SnGe$_{4}$SiN$_{8}$ [No. 12], antimony on the germanium site (Sb$_{Ge}$) (4-fold site), 1 out of 8 by GGA-PBEsol → lattice constant a 10.16 Å, lattice constant b 5.914 Å, lattice constant c 5.949 Å, mean distance from the doped site to its 4 nearest neighbours 2.087 Å, change in volume per atom 3.675 %
Ti$_{3}$SiO$_{8}$ [No. 115] by GGA-PBEsol → lattice constant a 5.734 Å, lattice constant c 8.149 Å
monoclinic InGaO$_{3}$ by GGA-PBE → lattice constant a 13.21 Å, lattice constant b 3.268 Å, lattice constant c 6.093 Å, density 6.000 g/cm³, mean distance to the nearest neighbour 1.925 Å, β of the conventional cell 101.8 °
PbSnTe$_{2}$ [No. 12] by GGA-PBE → lattice constant a 15.22 Å, lattice constant b 4.588 Å, lattice constant c 7.955 Å, density 7.059 g/cm³, mean distance to the nearest neighbour 3.227 Å, β of the conventional cell 100.1 °
1T-tin(IV) selenide by r2SCAN+D3(BJ) → lattice constant a 3.826 Å, lattice constant c 6.221 Å, density 5.825 g/cm³, mean distance to the nearest neighbour 2.713 Å, mean spacing of the layers 6.221 Å; vs observed: a = 3.81, c = 6.14 Å (single crystal), density 6.01 g/cm³ (trigonal)
CdZn$_{4}$Se$_{5}$ [No. 119] by GGA-PBEsol → lattice constant a 4.040 Å, lattice constant c 28.78 Å, density 5.435 g/cm³, mean distance to the nearest neighbour 2.464 Å, shortest distance between two atoms 2.444 Å
Ge$_{3}$Si [No. 160] by r²SCAN → lattice constant a 3.965 Å, lattice constant c 19.42 Å
InGa$_{2}$Al$_{3}$Sb$_{6}$ [No. 5] by GGA-PBE → lattice constant a 14.05 Å, lattice constant b 6.286 Å, lattice constant c 8.902 Å, density 4.744 g/cm³, mean distance to the nearest neighbour 2.705 Å, β of the conventional cell 108.4 °
Zr2CS MAX phase [P63/mmc], N substituting for C, 1 in 8 by GGA-PBEsol → lattice constant a 3.385 Å, lattice constant c 12.08 Å, mean distance from the doped site to its 6 nearest neighbours 2.298 Å, change in volume per atom -0.418 %
lanthanum copper oxysulfide [No. 129], antimony on the sulfur site (Sb$_{S}$), 1 out of 8 by GGA-PBE → lattice constant a 4.022 Å, lattice constant c 8.681 Å, mean distance from the doped site to its 4 nearest neighbours 2.584 Å, change in volume per atom 2.850 %
Pb$_{3}$ZrTi$_{2}$O$_{9}$ [No. 99], iron on the titanium site (Fe$_{Ti}$) (site 2 of 2), 1 out of 4 by GGA-PBE → lattice constant a 3.945 Å, lattice constant c 13.32 Å, mean distance from the doped site to its nearest neighbour 1.698 Å, change in volume per atom -3.791 %
InGa$_{3}$As$_{4}$ [No. 38] by GGA-PBEsol → lattice constant a 4.092 Å, lattice constant b 8.195 Å, lattice constant c 11.59 Å
HfNiSi [No. 216] by GGA-PBEsol → lattice constant a 5.720 Å, density 9.413 g/cm³, mean distance to the nearest neighbour 2.477 Å, shortest distance between two atoms 2.477 Å
Hg$_{2}$SSe [No. 186] by GGA-PBE → lattice constant a 4.336 Å, lattice constant c 14.20 Å, density 7.361 g/cm³, mean distance to the nearest neighbour 2.630 Å, shortest distance between two atoms 2.601 Å
Ga3NAs2 [P3m1], Se substituting for As (site 1 of 2), 1 in 8 by LDA → lattice constant a 3.724 Å, lattice constant c 9.194 Å, mean distance from the doped site to its 4 nearest neighbours 2.463 Å, change in volume per atom 0.798 %
TiGeSi [No. 22], arsenic on the silicon site (As$_{Si}$), 1 out of 12 by r²SCAN → lattice constant a 4.911 Å, lattice constant b 8.449 Å, lattice constant c 8.654 Å, mean distance from the doped site to its 10 nearest neighbours 2.759 Å, change in volume per atom 0.509 %